Computed values

[HSE06+D3] monoclinic BaBrO [No. 12]: mean distance from the Ba site to its 4 nearest neighbours = 2.815 Å